First-principles data

Si2H6(ads) on NbSi2(10-12) (Si-term., 7.8 CH3/nm² preadsorbed) (1.53 nm² surface supercell) was studied in rev-vdW-DF2 (remark: this method missed its lab check on clean surfaces; the surface itself rearranges; an adsorbed state may be short-lived; it may split as it lands; may include a further rebuilding of the surface), where its adsorption energy (negative if bound) equals -0.27 eV.

tmeda adsorbed on Si-terminated NiSi2(111) precovered with 15.6 Ni per nm² (1.15 nm² cell, tmeda: tetramethylethylenediamine) was studied in r2SCAN+rVV10//rev-vdW-DF2 (remark: the same calculation in rev-vdW-DF2 missed its lab check on clean surfaces), where its adsorption energy (negative if bound) equals -2.59 eV and its change in adsorption energy from the clean surface (positive if weaker) equals -0.86 eV.

Within rev-vdW-DF2, CH3CH2OH on EtCp-precovered Mo(110) (2.3 EtCp/nm²) (1.75 nm² surface supercell) (remark: this method missed its lab check on clean surfaces) is found to have an adsorption energy (negative if bound) of -0.48 eV.

RuCp2 adsorbed on bare β-Si3N4(10-10) (coverage 0.76 per nm², intact) was studied in HSE06-D3//r2SCAN+rVV10 (remark: not checked against measurements), where its adsorption energy (negative if bound) equals -2.02 eV.

Within rev-vdW-DF2, the PtI2 adsorbate on Pt(111) (remark: this method missed its lab check) is found to have an adsorption energy (negative if bound) of -4.43 eV and a formation energy (against Pt(s), HI(g) and H2(g)) of -2.67 eV.

HMe-amd adsorbed on Al-terminated NiAl(100) (HMe-amd: N,N'-dimethylacetamidine) was studied in optB88-vdW//rev-vdW-DF2 (remark: the same calculation in rev-vdW-DF2 missed its lab check), where its adsorption energy (negative if bound) equals -3.29 eV and its formation energy (against CH4(g), NH3(g) and H2(g)) equals 1.20 eV.

Within RPBE//rev-vdW-DF2, AlH(CH3)I adsorbed on Al/Cu-terminated η2-CuAl(001) (axes b < c < a) (remark: the same calculation in rev-vdW-DF2 missed its lab check) is found to have an adsorption energy (negative if bound) of -1.44 eV and a formation energy (against Al(s), CH4(g), HI(g) and H2(g)) of -1.34 eV.

MoO2Cl2 adsorbed on hydroxylated m-ZrO2(001), 7.5 bridging OH nm⁻² (not dissociated, surface concentration 0.93E14 cm-2) was studied in rev-vdW-DF2//r2SCAN+rVV10 (remark: not checked against measurements; partly dissociated, with a bond stretched by over 18%; distant slab atoms move, so it may depend on the cell's size), where its adsorption energy (negative if bound) equals -1.65 eV.

N2/Ru(0001) with 2.5 acac nm⁻² preadsorbed (1.59 nm² cell, acac: acetylacetonate) was studied in optB88-vdW//rev-vdW-DF2 (remark: the same calculation in rev-vdW-DF2 missed its lab check on clean surfaces), where its adsorption energy (negative if bound) equals -0.72 eV.

Within RPBE-D3//r2SCAN+rVV10, acetic acid adsorbed on hydroxylated α-Al2O3(0001), with 5.1 terminal OH and 5.1 bridging OH per nm² (not dissociated, surface concentration 0.73E14 cm-2) (remark: not checked against measurements; a bond of the surface opens) is found to have an adsorption energy (negative if bound) of -1.16 eV.

Within r2SCAN+rVV10//rev-vdW-DF2, atomic Cl adsorbed on Si-terminated CoSi2(111) precovered with 9.9 Cl per nm² (1.12 nm² cell) (remark: the same calculation in rev-vdW-DF2 missed its lab check on clean surfaces; the surface itself rearranges; the layer rearranges into a lower form than its reference; the layer has a lower arrangement that the search missed; may include a further rebuilding of the surface) is found to have an adsorption energy (negative if bound) of -2.36 eV.

AlCpI2 adsorbed on Al/Cu-terminated θ-CuAl2(101) was studied in r2SCAN+rVV10//rev-vdW-DF2 (remark: the same calculation in rev-vdW-DF2 missed its lab check), where its adsorption energy (negative if bound) equals -2.10 eV and its formation energy (against Al(s), CH4(g), HI(g) and H2(g)) equals 2.35 eV.

Ir(hfac)(CO)2 adsorbed on Ir(211) precovered with 7.7 CO per nm² (1.82 nm² cell, hfac: hexafluoroacetylacetonate) was studied in RPBE//rev-vdW-DF2 (remark: the same calculation in rev-vdW-DF2 missed its lab check on clean surfaces; it may split as it lands), where its adsorption energy (negative if bound) equals 2.80 eV.

Within RPBE-D3//r2SCAN+rVV10, HfCp(NMe2)3 adsorbed on bare GaAs(110) (not dissociated, surface concentration 0.74E14 cm-2) (remark: the same calculation in r2SCAN+rVV10 missed its lab check) is found to have an adsorption energy (negative if bound) of -1.04 eV.

Within ωB97M-V//r2SCAN+rVV10, CoCp(CO)2 adsorbed on bare InP(110) (not dissociated, surface concentration 0.68E14 cm-2) (remark: the same calculation in r2SCAN+rVV10 missed its lab check) is found to have an adsorption energy (negative if bound) of -1.03 eV.

ZrCp(NMe2)3 adsorbed on a free monolayer of WSe2 (not dissociated, surface concentration 0.66E14 cm-2) was studied in ωB97M-V//r2SCAN+rVV10 (remark: not checked against measurements), where its adsorption energy (negative if bound) equals -0.93 eV.

Within rev-vdW-DF2, WOCl4 adsorbed on Si-terminated tetragonal WSi2(112) precovered with 4.8 CH3 per nm² (1.24 nm² cell) (remark: this method missed its lab check on clean surfaces; includes a transfer of charge that depends on the cell, and is probably overstated) is found to have an adsorption energy (negative if bound) of -0.77 eV.

Within rev-vdW-DF2, HCl adsorbed on Si-terminated MnP-type RhSi(011) (axes b < a < c) precovered with 8.8 Cl per nm² (1.58 nm² cell) (remark: this method missed its lab check on clean surfaces) is found to have an adsorption energy (negative if bound) of -0.22 eV.

Within r2SCAN+rVV10, HfCp(NMe2)3 adsorbed on a free monolayer of WS2 (not dissociated, surface concentration 0.72E14 cm-2) (remark: not checked against measurements) is found to have an adsorption energy (negative if bound) of -0.74 eV.

Within RPBE//rev-vdW-DF2, I on IrSi(011) (b < a < c), Si-terminated and precovered with 8.9 Cl adatoms/nm² (1.57 nm² surface supercell) (remark: the same calculation in rev-vdW-DF2 missed its lab check on clean surfaces) is found to have an adsorption energy (negative if bound) of -0.94 eV and a change in adsorption energy from the clean surface (positive if weaker) of 1.20 eV.

Within RPBE//rev-vdW-DF2, SiH2Cl2 adsorbed on Ni-terminated δ-Ni2Si(100) (axes b < a < c) precovered with 13.4 Si per nm² (1.05 nm² cell) (remark: the same calculation in rev-vdW-DF2 missed its lab check on clean surfaces) is found to have an adsorption energy (negative if bound) of 0.25 eV.

hexafluorobutadiene adsorbed on GaN(0001), with OH on three in four of the top Ga atoms and H2O on the rest (not dissociated, surface concentration 0.95E14 cm-2) was studied in ωB97M-V//r2SCAN+rVV10 (remark: not checked against measurements; the slab has an unscreened polarization field; the surface is metastable, as it has a lower form; at best metastable, as a reacted form is lower in r2SCAN+rVV10), where its adsorption energy (negative if bound) equals -0.45 eV.

acetylacetone (enol) adsorbed on bare InAs(110) (coverage 0.64 per nm², intact) was studied in rev-vdW-DF2//r2SCAN+rVV10 (remark: the same calculation in r2SCAN+rVV10 missed its lab check), where its adsorption energy (negative if bound) equals -0.81 eV.

Within optB88-vdW//rev-vdW-DF2, adsorbed CH3 on Al/Ru-terminated RuAl(110) (remark: the same calculation in rev-vdW-DF2 missed its lab check) is found to have an adsorption energy (negative if bound) of -2.08 eV and a formation energy (against CH4(g) and H2(g)) of 0.33 eV.